Computed values

SSe3Sr4 [P4/mmm, #123] by r2SCAN+rVV10 shifted to the HSE06 gap -> threshold energy for direct absorption of 1 per micrometer 3.65 eV, computed blueshift of the absorption onset from the bandgap 0.55 eV, threshold energy for direct absorption of 10 per micrometer 3.85 eV, direct optical absorption coefficient α at λ = 589 nm 0.00 per μm, maximum theoretical PV efficiency for a 0.5-micrometer-thick absorber (direct absorption only) 0.8 %
BaBr2CEuN2 [Cm, #8] by r2SCAN shifted to the HSE06 gap -> threshold energy for direct absorption of 1 per micrometer 3.37 eV, computed blueshift of the absorption onset from the bandgap 0.26 eV, threshold energy for direct absorption of 10 per micrometer 3.55 eV, direct optical absorption coefficient α at λ = 589 nm 0.00 per μm, maximum theoretical PV efficiency for a 0.5-micrometer-thick absorber (direct absorption only) 1.8 %
N2O3Ti3 [Cm, #8] by r2SCAN shifted to the HSE06 gap -> threshold energy for direct absorption of 1 per micrometer 3.07 eV, computed blueshift of the absorption onset from the bandgap 0.09 eV, threshold energy for direct absorption of 10 per micrometer 3.34 eV, direct optical absorption coefficient α at λ = 589 nm 0.00 per μm, maximum theoretical PV efficiency for a 0.5-micrometer-thick absorber (direct absorption only) 3.6 %
AlCl3 [C2/m] by r2SCAN+rVV10 shifted to the HSE06 gap -> threshold energy for direct absorption of 1 per micrometer 7.04 eV, computed blueshift of the absorption onset from the bandgap 0.45 eV, threshold energy for direct absorption of 10 per micrometer 7.34 eV, direct optical absorption coefficient α at λ = 589 nm 0.00 per μm, maximum theoretical PV efficiency for a 0.5-micrometer-thick absorber (direct absorption only) 0.0 %
C11H15N3O3 [P-1, #2] by r2SCAN+rVV10 shifted to the HSE06 gap -> threshold energy for direct absorption of 1 per micrometer 3.87 eV, computed blueshift of the absorption onset from the bandgap 0.08 eV, threshold energy for direct absorption of 10 per micrometer 4.10 eV, direct optical absorption coefficient α at λ = 589 nm 0.00 per μm, maximum theoretical PV efficiency for a 0.5-micrometer-thick absorber (direct absorption only) 0.2 %
C12H8Cl2N2 [P21/c, #14] by r2SCAN+rVV10 shifted to the HSE06 gap -> threshold energy for direct absorption of 1 per micrometer 3.00 eV, computed blueshift of the absorption onset from the bandgap 0.02 eV, threshold energy for direct absorption of 10 per micrometer 3.04 eV, direct optical absorption coefficient α at λ = 589 nm 0.00 per μm, maximum theoretical PV efficiency for a 0.5-micrometer-thick absorber (direct absorption only) 4.5 %
C12H8N2O5 [C2/c, #15] by r2SCAN+rVV10 shifted to the HSE06 gap -> threshold energy for direct absorption of 1 per micrometer 2.98 eV, computed blueshift of the absorption onset from the bandgap 0.04 eV, threshold energy for direct absorption of 10 per micrometer 3.06 eV, direct optical absorption coefficient α at λ = 589 nm 0.00 per μm, maximum theoretical PV efficiency for a 0.5-micrometer-thick absorber (direct absorption only) 4.9 %
Cl2CuK [R-3m, #166] by r2SCAN+rVV10 shifted to the HSE06 gap -> threshold energy for direct absorption of 1 per micrometer 5.64 eV, computed blueshift of the absorption onset from the bandgap 0.86 eV, threshold energy for direct absorption of 10 per micrometer 5.95 eV, direct optical absorption coefficient α at λ = 589 nm 0.00 per μm, maximum theoretical PV efficiency for a 0.5-micrometer-thick absorber (direct absorption only) 0.0 %
Sr7Mn4O12 [P21/c] by r2SCAN+U shifted to the HSE06 gap -> threshold energy for direct absorption of 1 per micrometer 3.09 eV, computed blueshift of the absorption onset from the bandgap 0.28 eV, threshold energy for direct absorption of 10 per micrometer 3.36 eV, direct optical absorption coefficient α at λ = 589 nm 0.00 per μm, maximum theoretical PV efficiency for a 0.5-micrometer-thick absorber (direct absorption only) 3.8 %
CaAg2SiF8 [P2/m] by r2SCAN shifted to the HSE06 gap -> threshold energy for direct absorption of 1 per micrometer 4.99 eV, computed blueshift of the absorption onset from the bandgap 0.92 eV, threshold energy for direct absorption of 10 per micrometer 7.51 eV, direct optical absorption coefficient α at λ = 589 nm 0.00 per μm, maximum theoretical PV efficiency for a 0.5-micrometer-thick absorber (direct absorption only) 0.0 %
SrNbVO6 [P3] by r2SCAN shifted to the HSE06 gap -> threshold energy for direct absorption of 1 per micrometer 4.41 eV, computed blueshift of the absorption onset from the bandgap 0.02 eV, threshold energy for direct absorption of 10 per micrometer 4.50 eV, direct optical absorption coefficient α at λ = 589 nm 0.00 per μm, maximum theoretical PV efficiency for a 0.5-micrometer-thick absorber (direct absorption only) 0.0 %
FrClF3 [I4/mmm] by r2SCAN shifted to the HSE06 gap -> threshold energy for direct absorption of 1 per micrometer 4.66 eV, computed blueshift of the absorption onset from the bandgap 0.02 eV, threshold energy for direct absorption of 10 per micrometer 4.66 eV, direct optical absorption coefficient α at λ = 589 nm 0.00 per μm, maximum theoretical PV efficiency for a 0.5-micrometer-thick absorber (direct absorption only) 0.0 %